At the r2SCAN level, Mo2Ga2C (#194) shows a resistivity at 300 K of a square wire 8 nm wide in r2SCAN, with any correction for spin-orbit coupling of 29.2 μΩ cm, a Drude lifetime of the electrons at 300 K in r2SCAN, with any correction for spin-orbit coupling of 14.0 fs, a phonon-limited resistivity at 77 K by Ziman's formula in r2SCAN, with any correction for spin-orbit coupling of 3.46 μΩ cm, a plasma energy in r2SCAN, with any correction for spin-orbit coupling of 3.56 eV, a rise of the phonon-limited resistivity with temperature at 300 K in r2SCAN, with any correction for spin-orbit coupling of 0.407 % per K and a ratio of the highest to the lowest resistivity by direction of 9.09.
At the r2SCAN level, TiV2C3 (P-3m1) (spin-orbit: if heavy) shows a resistivity at 300 K of a square wire 8 nm wide in r2SCAN, with any correction for spin-orbit coupling of 61.0 μΩ cm.
According to r2SCAN, ScTiN2 (#166) (spin-orbit: if heavy) has a resistivity at 300 K of a square wire 8 nm wide in r2SCAN, with any correction for spin-orbit coupling of 28.8 μΩ cm.
At the r2SCAN level, Mg5Rh6Ge (Immm) shows a resistivity at 300 K of a square wire 8 nm wide in r2SCAN, with any correction for spin-orbit coupling of 18.8 μΩ cm, a Drude lifetime of the electrons at 300 K in r2SCAN, with any correction for spin-orbit coupling of 26.5 fs, a phonon-limited resistivity at 77 K by Ziman's formula in r2SCAN, with any correction for spin-orbit coupling of 1.02 μΩ cm, a plasma energy in r2SCAN, with any correction for spin-orbit coupling of 5.35 eV, a rise of the phonon-limited resistivity with temperature at 300 K in r2SCAN, with any correction for spin-orbit coupling of 0.363 % per K and a ratio of the highest to the lowest resistivity by direction in r2SCAN, with any correction for spin-orbit coupling of 1.03.
According to r2SCAN, Ti8CN7 (Fm-3m) has a resistivity at 300 K of a square wire 8 nm wide in r2SCAN, with any correction for spin-orbit coupling of 25.8 μΩ cm, a Drude lifetime of the electrons at 300 K in r2SCAN, with any correction for spin-orbit coupling of 6.4 fs, a phonon-limited resistivity at 77 K by Ziman's formula in r2SCAN, with any correction for spin-orbit coupling of 1.39 μΩ cm, a plasma energy in r2SCAN, with any correction for spin-orbit coupling of 6.03 eV, a rise of the phonon-limited resistivity with temperature at 300 K in r2SCAN, with any correction for spin-orbit coupling of 0.450 % per K and a ratio of the highest to the lowest resistivity by direction in r2SCAN, with any correction for spin-orbit coupling of 1.00.
According to r2SCAN, Y3MgRh4 (R-3m) has a resistivity at 300 K of a square wire 8 nm wide in r2SCAN, with any correction for spin-orbit coupling of 27.0 μΩ cm, a Drude lifetime of the electrons at 300 K in r2SCAN, with any correction for spin-orbit coupling of 33.9 fs, a phonon-limited resistivity at 77 K by Ziman's formula in r2SCAN, with any correction for spin-orbit coupling of 1.05 μΩ cm, a plasma energy in r2SCAN, with any correction for spin-orbit coupling of 4.98 eV, a rise of the phonon-limited resistivity with temperature at 300 K of 0.353 % per K and a ratio of the highest to the lowest resistivity by direction in r2SCAN, with any correction for spin-orbit coupling of 1.08.
According to r2SCAN, Ti2V2Ni (#139) has a resistivity at 300 K of a square wire 8 nm wide in r2SCAN, with any correction for spin-orbit coupling of 39.8 μΩ cm, a Drude lifetime of the electrons at 300 K in r2SCAN, with any correction for spin-orbit coupling of 6.4 fs, a phonon-limited resistivity at 77 K by Ziman's formula in r2SCAN, with any correction for spin-orbit coupling of 4.52 μΩ cm, a plasma energy in r2SCAN, with any correction for spin-orbit coupling of 4.48 eV, a rise of the phonon-limited resistivity with temperature at 300 K in r2SCAN, with any correction for spin-orbit coupling of 0.378 % per K and a ratio of the highest to the lowest resistivity by direction of 1.62.
According to r2SCAN, Ti6Si2B (#189) has a resistivity at 300 K of a square wire 8 nm wide in r2SCAN, with any correction for spin-orbit coupling of 18.7 μΩ cm, a Drude lifetime of the electrons at 300 K in r2SCAN, with any correction for spin-orbit coupling of 19.6 fs, a phonon-limited resistivity at 77 K by Ziman's formula in r2SCAN, with any correction for spin-orbit coupling of 2.29 μΩ cm, a plasma energy in r2SCAN, with any correction for spin-orbit coupling of 2.99 eV, a rise of the phonon-limited resistivity with temperature at 300 K in r2SCAN, with any correction for spin-orbit coupling of 0.415 % per K and a ratio of the highest to the lowest resistivity by direction in r2SCAN, with any correction for spin-orbit coupling of 4.97.
According to r2SCAN, LaCoSiN (#129) has a resistivity at 300 K of a square wire 8 nm wide in r2SCAN, with any correction for spin-orbit coupling of 61.2 μΩ cm, a Drude lifetime of the electrons at 300 K in r2SCAN, with any correction for spin-orbit coupling of 11.4 fs, a phonon-limited resistivity at 77 K by Ziman's formula in r2SCAN, with any correction for spin-orbit coupling of 3.10 μΩ cm, a plasma energy in r2SCAN, with any correction for spin-orbit coupling of 3.42 eV, a rise of the phonon-limited resistivity with temperature at 300 K in r2SCAN, with any correction for spin-orbit coupling of 0.416 % per K and a ratio of the highest to the lowest resistivity by direction in r2SCAN, with any correction for spin-orbit coupling of 1.19.
At the r2SCAN level, CaPd8 (I4/mmm) shows a resistivity at 300 K of a square wire 8 nm wide in r2SCAN, with any correction for spin-orbit coupling of 27.9 μΩ cm, a Drude lifetime of the electrons at 300 K of 14.2 fs, a phonon-limited resistivity at 77 K by Ziman's formula in r2SCAN, with any correction for spin-orbit coupling of 2.88 μΩ cm, a plasma energy in r2SCAN of 4.70 eV, a rise of the phonon-limited resistivity with temperature at 300 K in r2SCAN, with any correction for spin-orbit coupling of 0.351 % per K and a ratio of the highest to the lowest resistivity by direction in r2SCAN, with any correction for spin-orbit coupling of 1.12.
At the r2SCAN level, Ti6O (#163) shows a resistivity at 300 K of a square wire 8 nm wide in r2SCAN, with any correction for spin-orbit coupling of 118.5 μΩ cm, a Drude lifetime of the electrons at 300 K in r2SCAN, with any correction for spin-orbit coupling of 10.9 fs, a phonon-limited resistivity at 77 K by Ziman's formula in r2SCAN, with any correction for spin-orbit coupling of 12.99 μΩ cm, a plasma energy in r2SCAN, with any correction for spin-orbit coupling of 2.17 eV, a rise of the phonon-limited resistivity with temperature at 300 K in r2SCAN, with any correction for spin-orbit coupling of 0.375 % per K and a ratio of the highest to the lowest resistivity by direction in r2SCAN, with any correction for spin-orbit coupling of 1.12.
According to r2SCAN, Cu8In (#139) has a resistivity at 300 K of a square wire 8 nm wide in r2SCAN, with any correction for spin-orbit coupling of 11.1 μΩ cm, a Drude lifetime of the electrons at 300 K in r2SCAN, with any correction for spin-orbit coupling of 20.2 fs, a phonon-limited resistivity at 77 K by Ziman's formula in r2SCAN, with any correction for spin-orbit coupling of 0.59 μΩ cm, a plasma energy in r2SCAN, with any correction for spin-orbit coupling of 8.45 eV, a rise of the phonon-limited resistivity with temperature at 300 K in r2SCAN, with any correction for spin-orbit coupling of 0.354 % per K and a ratio of the highest to the lowest resistivity by direction of 1.10.